Simulation summary

compound; case; theory; remark; binding energy (positive if bound) relative to interstitial F 7.0 Å into the amorphous InGaZnO4 (Fermi level at the VBM of amorphous InGaZnO4) [eV]; binding energy (positive if bound) relative to interstitial F 7.0 Å into the amorphous InGaZnO4 (Fermi level at mid-gap of amorphous InGaZnO4) [eV]; binding energy (positive if bound) relative to interstitial F 7.0 Å into the amorphous InGaZnO4 (Fermi level at the CBM of amorphous InGaZnO4) [eV]
substitutional Al on the Ga site plus added F near the a-SiO2/a-InGaZnO4 heterointerface (interface model 2); 4.1 Å into the amorphous InGaZnO4 from interface 1; r2SCAN meta-GGA; "one site in one model; includes a wider rearrangement of the stack; not checked against measurements"; -0.02; 0.12; 0.12